Within rSCAN, a 2D sheet of AsCd$_{2}$O$_{6}$P (remark: doubtful: it includes the strain energy of another functional's geometry) is found to have an alloy formation energy referenced to the corresponding CdPO$_{3}$ and CdAsO$_{3}$ sheets of 1.647 meV per atom.